Crystal; Symmetry; System; Theory; Remark; Result
amorphous In-Ga-Zn-O (In:Ga:Zn = 2:2:1); -; "11 non-hydroxyl O atoms (those within 4 Å of the defect) at interstitial H (charge -1; as a hydroxyl; nearest metals Zn at 2.3 Å, Zn at 2.4 Å, Ga at 2.7 Å, Zn at 2.7 Å and Ga at 2.7 Å)"; r2SCAN; "not checked against measurements; a learned potential made the glass; the structure isn't a minimum in HSE06; metals trap two of the electrons, and in HSE06 such forms are almost never as stable as charge +1; without the cell's charged background, about 0.2 eV higher per unit of positive charge"; site-averaged initial-state O 1s CLBE shift relative to the same sites without the defect -0.01 eV
the reaction AlH(iPr-amd)* → AlH* + iPr-amd* on Al-terminated θ-CuAl2(001); -; iPr-amd: N,N'-diisopropylacetamidinate; RPBE//rev-vdW-DF2; this method puts whole depositions too far uphill; ΔrE for separately adsorbed species -0.45 eV
gas-phase negative ion formation via e⁻ + CHFBrI → CFBrI + H⁻; -; -; PBE0-D3(BJ)//ωB97X-D3(BJ); not checked against measurements; 0 K thermochemical limit for the reaction 3.29 eV
gas-phase abstraction Cu(acac)2 + CH3 → Cu(CH3C(O)CHC(CH2)O)(acac) + CH4; -; acac: acetylacetonate; ωB97X-D3(BJ); -; "reaction entropy ΔSr (298 K, 1 bar) 2.5 J/(mol K); ΔZPE_rxn 5.0 kJ mol⁻¹"
α-cristobalite SiO2(101) with 4.9 single silanols per nm²; -; "surface O atom (bonded to Si, and to Hf of the adsorbate; 0.3 Å below the adsorbate-free surface's top heavy atom) beside the adsorbed product of the step O-HfCl3* + MeOH → O-HfCl2(OMe)* + HCl (earlier: HfCl4 binds at O-H and loses Cl as HCl), coverage 0.61 per nm²"; PBEsol ΔSCF on r2SCAN+rVV10 geometries; "its lab check passed, but had no case like this; the product may have lower forms"; "EB(O 1s) (adsorbate-free surface E_vac = 0, calibrated to one experimental line) 537.12 eV; XPS chemical shift of O 1s from the substrate component -0.82 eV"
cubic GaAs; F-43m; Si_As at the (111) CTB, a rotation twin, charge -1; HSE06 on r2SCAN geometries (VASP); "not checked against measurements; uncertain by about 0.005 eV from the potential step across the fault"; "dopant segregation energy at the site closest to the fault plane, taken from the side of the polar fault with the lower dopant energy, negative values meaning segregation is favored 0.018 eV; minimum segregation energy over sites near the planar fault, for the side of the polar fault on which the defect has the lower energy, negative if bound to the fault 0.000 eV"
one Cu atom on free-standing monolayer 1H-WS2 with O in place of one S of the upper face; -; at the transition state for passing through; r2SCAN+rVV10; -; energy cost of deforming the sheet 7.08 eV
the aqueous equilibrium [Bi(H2O)8]³⁺ + C2H3O2⁻ ⇌ [Bi(C2H3O2)(H2O)6]²⁺ + 2 H2O; -; ligand, in any protonation state: acetate; PBE0-D3(BJ)/SMD//B3LYP-D4 with 12 explicit outer waters; "the same calculation in ωB97M-V/SMD missed its lab check; the method's mean absolute error on like measurements is 2.2 log units; a structure keeps a stray imaginary mode"; binding constant expressed as log10 K at 25 °C 5.1
the gas-phase reaction SnMe3(vinyl) → SnHMe3 + C2H2; -; -; ωB97M-V//PBE0-D3(BJ); not checked against measurements; "reaction enthalpy at 298 K 158.0 kJ mol⁻¹; G(products) − G(reactants) at 298 K and 1 bar 119 kJ mol⁻¹; G(products) − G(reactants) at 500 K and 1 bar 90 kJ mol⁻¹; G(products) − G(reactants) at 700 K and 1 bar 61 kJ mol⁻¹"
orthorhombic Lu3Cu4Ge4; Immm; r2SCAN structure, axes a < b < c; PBEsol + Boltzmann transport with a constant mean free path; "the same calculation in r2SCAN missed its lab check; a component's sign depends on the scattering that is assumed; so anisotropic that a polycrystal's value can lie far from the mean"; "ordinary Hall coefficient R0 at 295 K in a weak field parallel to a (negative for electron-like carriers) 6.39 ×10⁻¹⁰ m³/C; ordinary Hall coefficient for B ∥ b and ωcτ ≪ 1 at 295 K (RH < 0 for electrons) 2.74 ×10⁻¹⁰ m³/C; ordinary Hall resistivity per unit field ρH/B at 295 K for weak B along c (negative for electron-like conduction) 10.5 ×10⁻¹⁰ m³/C; low-field ordinary Hall constant at 295 K, averaged over field directions (positive if hole-like) 6.54 ×10⁻¹⁰ m³/C"
Σ3 (112) symmetric tilt grain boundary about the [1-10] axis in CsCl-type RuAl, with Ta substituting for Ru; -; 1.15 solute atoms per nm²; RPBE; not checked against measurements; E_seg at the most stable site vs. the same site type in bulk RuAl (negative if bound) -0.68 eV
clean p(2×2)-reconstructed Si(100) surface with asymmetric dimers; -; (tert-butyl)phosphine adsorbed, 1.18 nm² cell, gas at 10 Pa; transition-state theory on optB88-vdW//r2SCAN+rVV10; not checked against measurements; log10 θeq of the intact molecule at 250 °C, neglecting reactions 0.0